First-principles data

- AlN(10-10), with one NH2 on each top Al and one H on each top N, O atom (in ClMoO2; bonded to Mo; accepting an H bond from N; one of 2 alike) of the adsorbed product of the step N-H* + MoO2Cl2 → N-MoO2Cl* + HCl, coverage 1.08 per nm²: HSE06 ΔSCF on r2SCAN+rVV10 geometries (remark: not checked against measurements; the product may have lower forms) core-level O 1s binding-energy shift (relative to O bonded to Mo in gaseous MoO2Cl2) -4.12 eV
- Cu₂O(100) with 5.6×10¹⁴ cm⁻² bridging OH (copper native oxide model), HfCl4 adsorbed on a full inhibitor layer of ethanol (bound by EtOH + OH* → C2H5O* + H2O; 5.6 per nm²), simulation cell cross-section 1.43 nm²: transition-state theory on HSE06-D3(BJ)//r2SCAN+rVV10 (remark: not checked against measurements; with estimated vibrations) log10 of the rate constant of molecular desorption in s⁻¹ (150 °C) 12.4
- bare a-InGaZnO₄, O atom (in OH; bonded to H, and to Ga and In of the surface) of reacted H2O (split into OH (on Ga and In) and H (on O)), surface coverage 0.86 nm⁻²: r2SCAN+rVV10 (remark: one small patch, and a learned potential made the glass; other products may be lower) bond length O-H 0.97 Å, bond length O-Ga (to the surface) 1.92 Å, bond length O-In (to the surface) 2.14 Å, height above the adsorbate-free surface's top heavy atom -0.2 Å
- the reaction CHCHCHCHCH* + O* → CHCHCHCCH* + OH* on Cu(111): harmonic transition-state theory on optB88-vdW//rev-vdW-DF2 (remark: the same calculation in rev-vdW-DF2 missed its lab check on barriers) log10 of the forward rate constant in s⁻¹ (200 °C, per site at unit coverages) 1.7, log10 of the forward rate constant in s⁻¹ (300 °C, per site at unit coverages) 3.8, log10 of the forward rate constant in s⁻¹ (400 °C, per site at unit coverages) 5.2, log10 of the backward rate constant in s⁻¹ (300 °C, per site at unit coverages) 1.4
- W [Im3̄m, #229], W-site Ta at the energy barrier top for 1/2[11̄1] shear on (110): RPBE on r2SCAN geometries (remark: not checked against measurements) segregation energy (on the site nearest the fault plane, negative if bound) -0.007 eV
- SiO₂/Si(110) interface, Si dangling bond (backed by three Si, a centre of the Pb family) near the interface, 0.9 Å into the Si from interface 1, total charge 0, reaction: Si• + HCl → Si-Cl + H: r2SCAN (remark: one path at one site in one model; the released atom ends up bonded, not free; not checked against measurements) forward barrier 0.18 eV, reverse barrier 1.18 eV, reaction energy (final less initial state) -1.00 eV
- 1,3-dimethylimidazol-2-ylidene adsorbed on bare Co(0001), molecular adsorption, coverage 1.19 nm⁻²: rev-vdW-DF2 (remark: the same calculation in r2SCAN+rVV10 missed its lab check) adsorption energy (negative if bound) -1.95 eV
- gas-phase reaction SiH3(NsBu2) + NH3 → SiH2(NH2)(NsBu2) + H2: transition-state theory on r2SCAN-D4//PBE0-D3(BJ) (remark: not checked against measurements; the barrier from the reactants' complex may be much higher) log10 of the rate per molecule in s⁻¹ under 100 Pa of the co-reactant (200 °C) -13.6, log10 of the rate per molecule in s⁻¹ under 100 Pa of the co-reactant (300 °C) -11.0, log10 of the rate per molecule in s⁻¹ under 100 Pa of the co-reactant (400 °C) -9.1
- α-cristobalite SiO₂(101) with a single-silanol density of 4.9 nm⁻², loss peak (mostly the O-H stretch of OH bonded to Si) in the infrared difference spectrum (after less before, reacting groups only, field normal to the surface, 20 cm-1 line width) of the step O-H* + Si(nPr)(OMe)3 → O-Si(nPr)(OMe)2* + MeOH, supercell cross-section 1.6 nm²: r2SCAN+rVV10 (remark: such values missed their lab check in r2SCAN+rVV10; the product may have lower forms) harmonic wavenumber 3773 cm-1
- aqueous [SnF(OH)(H2O)2], seesaw, singlet: ωB97M-V/SMD//B3LYP-D4 with no outer waters intrinsic atomic orbital charge on Sn 1.13 e, intrinsic atomic orbital charge on the F ligand -0.72 e, intrinsic atomic orbital charge on the hydroxide ligand -0.62 e, mean intrinsic atomic orbital charge per water ligand 0.11 e, intrinsic atomic orbital charge on the most positive H 0.424 e
- H-doped Σ9 (114)[11̄0] symmetric tilt grain boundary of fcc Rh, one impurity atom per 1.23 nm²: r2SCAN (remark: only its sign was checked against measurements; the host has moments that may be an artifact; the fracture surfaces are metastable) Rice-Wang change in the work of separation per solute atom (negative if embrittling) (solute at its most stable site on either fracture surface) -0.73 eV, change in the work of separation per area (solute at its most stable site on either fracture surface) -0.10 J/m²
- amorphous AlOF, reaction Al* + F* + Hacac(g) → Al(acac)* + HF(g) at a top Al atom (originally bonded to 4 F and 2 O), in a rebuilt form of the surface, 1.39 nm² cell: rev-vdW-DF2//r2SCAN+rVV10 (remark: not checked against measurements; one site of one small amorphous model) reaction energy of the ligand's uptake -0.87 eV
- Pt_Mo in free-standing monolayer 2H-MoTe₂: r2SCAN+rVV10 + spin-orbit coupling (remark: such values missed their lab check) transition level above valence band (+2/+1) -0.44 eV, transition level below conduction band (+2/+1) 1.48 eV, transition level relative to the vacuum level (+2/+1) -5.38 eV, transition level above valence band (+1/0) 0.11 eV, transition level below conduction band (+1/0) 0.92 eV, transition level relative to the vacuum level (+1/0) -4.83 eV
- cubic zinc-blende ZnO with 41.7% of the cations substituted by Be, zero pressure, one Zn₂₈Be₂₀O₄₈ SQS: HSE06 on r2SCAN+rVV10 geometries (remark: not checked against measurements) energy relative to the wurtzite phase -5.1 meV per formula unit
- corundum-type Ga₂O₃, Sn on the Ga site, +1 charge state, excluding phonon scattering by free carriers, isotropic average: r2SCAN + T-matrix and Boltzmann transport (remark: this method missed its lab check on dopants that give free carriers; the defect's scattering is probably a little low) lattice thermal conductivity at 300 K (1e17 defects/cm³) 16.3 W/(m K), lattice thermal conductivity at 300 K (1e18 defects/cm³) 16.3 W/(m K), lattice thermal conductivity at 300 K (1e19 defects/cm³) 16.3 W/(m K), lattice thermal conductivity at 300 K (1e20 defects/cm³) 15.7 W/(m K), lattice thermal conductivity at 300 K (1e21 defects/cm³) 12.5 W/(m K)
- isolated Mo adatom at the A step of stepped Ir(111) (square microfacet): PBEsol (remark: the same calculation in r2SCAN+rVV10 missed its lab check on metal adatoms) adsorption energy at the step's foot, from the free atom (negative if bound) -7.492 eV
- amorphous SiOₓ with x = 1.75 (modelled as Si40O70), one H2O molecule, at one cell's bottleneck, in a ring of 7 Si and 5 O atoms, centred 1.97 Å from the nearest atom of the undisturbed glass, closest contact H to O 2.16 Å: PBE0-D3(BJ) on r2SCAN+rVV10 geometries (remark: not checked against measurements; the glass is a bond-switching model) barrier to permeation (highest point of the easiest path through the glass, relative to the free gas) 0.67 eV, barrier to diffusion (highest point of the easiest path through the glass, relative to the lowest site) 1.25 eV
- free-standing (111) slab of monoclinic (P21/c) Hf₀.₅Zr₀.₅O₂ with 2 cation layers, interleaved Hf and Zr planes, each face modified by 4 replacement(s) of one O with 2 F per 49 Å² cell: HSE06 on r2SCAN+rVV10 geometries (remark: this method missed its lab check; it may have no barrier to the lower form; only metastable; the k-mesh can miss a band edge) ionisation energy (from the bulk band edge, face with the higher vacuum level) 10.97 eV, ionisation energy (from the bulk band edge, face with the lower vacuum level) 10.95 eV
- non-crystalline In-Ga oxide of metal composition In:Ga = 1:1, Ga atom (bonded to 6 O; 3.75 Å from the defect) at an O vacancy holding one H (charge +1; as H on metal; the missing O was bonded to 3 In and 1 Ga; nearest metals Ga at 1.8 Å, In at 2.3 Å, In at 2.4 Å, Ga at 3.2 Å and In at 3.3 Å): r2SCAN (remark: not checked against measurements; a learned potential made the glass; without the cell's charged background, about 0.2 eV higher per unit of positive charge; with the core hole its sign may differ) initial-state Ga 1s binding-energy shift (relative to its element's mean in the defect-free film) 0.13 eV, initial-state Ga 1s binding-energy shift (relative to the same atom without the defect) 0.00 eV
- MgAl2O4 spinel [Fd-3m], La on Mg's site, with the pure elements as reservoirs: HSE06 (remark: a lower state may be missing; a hybrid suits this metal reservoir poorly; not checked against measurements) formation energy with Fermi level in mid gap 0.81 eV, most stable charge with Fermi level in mid gap 1 e, formation energy with Fermi level at valence band top (charge +1) -2.79 eV
- a (001) superlattice of rutile TiO2 and ZrO2, 2 and 1 cation planes in turn, stress-free, space group C2/c, the ideal rutile cell's axes a ≤ b: PBEsol on r2SCAN+rVV10 geometries (remark: this method missed its lab check; the rutile cell can't hold a distortion that may lower it; its symmetry isn't settled) optical permittivity along a 6.47, optical permittivity along b 6.47, optical permittivity along c 7.41
- gaseous CoHF2, name: difluorohydridocobalt: ωB97M-V without VV10//ωB97X-D3(BJ) dipole moment 0.04 D
- V_O defect in the interface region of a-SiO₂ on a-InGaZnO₄, interface model 2, 6.4 Å into the amorphous InGaZnO4 from interface 2, total charge 0, reaction: the O vacancy + H2 → 2 H on its cations: RPBE (remark: one path at one site in one model; not checked against measurements) reverse barrier 1.08 eV
- the Σ65 (970)[001] symmetric tilt grain boundary in bcc Ta: r2SCAN (remark: not checked against measurements; may depend on the cell's size) work of separation 4.37 J/m²
- Ni-Al compound NiAl [Pm3̄m, #221], Co on the Ni site: RPBE on r2SCAN geometries magnetic moment of Co 0.0 μB
- reaction TaCp(CO)4* → TaCp(CO)3* + CO* on Al-terminated Al3Ta(110) precovered with 17.2 Al per nm², cell cross-section 1.86 nm^2: rev-vdW-DF2 Ta-C distance in the transition state (breaking bond) 2.39 Å, magnitude of the transition state's imaginary frequency (rigid slab) 173 cm-1, net Bader charge on the adsorbate in the transition state -1.49 e, zero-point correction to the forward barrier 0.00 eV
- clean Si0.5Ge0.5(001)-2×1, band of the Ge-H stretch of GeH3 bonded to Si (one mode per cell) at the reacting site after the step GeH4(g) → GeH3* + H* (at the two atoms of one dimer (bare Si and bare Si)), supercell cross-section 2.5 nm²: r2SCAN+rVV10 (remark: not checked against measurements; this method's intensities are noisy on Si and Ge, and weak ones by twofold or more; the product may have lower forms) infrared intensity (per cell, field normal to the surface) 34 km/mol
- addition reaction MoO₂Br₂ + SiH₄ → MoO(SiH₃)(OH)Br₂ in the gas phase: PW6B95-D3(BJ)//ωB97X-D3(BJ) (remark: not checked against measurements) activation enthalpy at 298 K (from separated reactants, singlet path) 167.1 kJ/mol
- wurtzite AlN with Mg on 25% of the cation sites and Ta on 12.5% of the cation sites, (0001) film at 0% biaxial strain, one quasi-random Al30Mg12Ta6N48 cell: r2SCAN (remark: the same calculation in r2SCAN+rVV10 missed its lab check) optical permittivity perpendicular to c 4.73, optical permittivity along c 5.07
- wurtzite AlN doped with 33.3% Gd on the cation sites, -3% biaxially strained (0001) film, disorder represented by a single Al₃₂Gd₁₆N₄₈ SQS, concerted polarization flip through the flat-layered hexagonal structure: r2SCAN+rVV10 (remark: 4f levels left out) volume per cation site (at the transition state) 26.63 Å³, c/a ratio (at the transition state) 1.793, theoretical band gap (at the transition state) 1.6 eV
- Ga-doped, O-deficient tetragonal Hf₀.₅Zr₀.₅O₂ (P42/nmc) with Ga on 6.25% of cation sites and compensating vacancies on 1.56% of O sites, film constrained in plane to the (001) net of the polar phase, biaxially strained by 0%, own lowest-energy orientation, alloy modeled by one Hf₁₅Zr₁₅Ga₂O₆₃ SQS: PBEsol (remark: not checked against measurements; the tetragonal cell is distorted, and is tetragonal only on average) shortest edge of the pseudocubic cell 5.023 Å, middle edge of the pseudocubic cell 5.058 Å, longest edge of the pseudocubic cell 5.235 Å
- In-Ga-Zn oxide (amorphous, 5:1:3 metal atomic ratio), Zn atom (with a share of the trapped electrons; neighbours O at 1.93, 2.13 and 2.35 Å; nearest metal In at 2.79 Å; 1.62 Å from the defect) at an O vacancy (charge 0; the missing O was bonded to 3 In and 1 Zn; nearest metals Zn at 1.6 Å, In at 2.0 Å, In at 2.2 Å, In at 2.4 Å and In at 3.6 Å): r2SCAN (remark: such values missed their lab check; a learned potential made the glass; it may ionize in a larger cell; the sign means little, as η is near 1) quadrupole coupling C_Q of ⁶⁷Zn -27.2 MHz, field-gradient asymmetry η 0.96